Computed values

crystal; space group; method; cell volume per atom [A^3/atom]
Dy2NiCu3Si4; P-4m2, tetragonal; r²SCAN; 15.3